Formula; Space group; System; Functional; Remark; Interatomic distance of the most elongated Si-As neighbor pair at 12.5% strain in tension [Å]; Interatomic distance of the most elongated Si-As neighbor pair at 15% strain in tension [Å]; Interatomic distance of the most elongated Si-As neighbor pair at 17.5% strain in tension [Å]; Interatomic distance of the most elongated Si-As neighbor pair at 18.2% strain in tension [Å]; Interatomic distance of the most elongated Si-As neighbor pair at 18.8% strain in tension [Å]; Interatomic distance of the most elongated Si-As neighbor pair at 19.4% strain in tension [Å]
Si; Fd-3m; ordered alloy with As on 1 of 32 Si sites, neutral Si31As cell of symmetry I-43m, in tension along [111], other stresses relaxed; r²SCAN; run without spin, though a magnetic state lies lower at the highest stress; 2.843; 3.074; 3.368; 3.447; 3.537; 3.602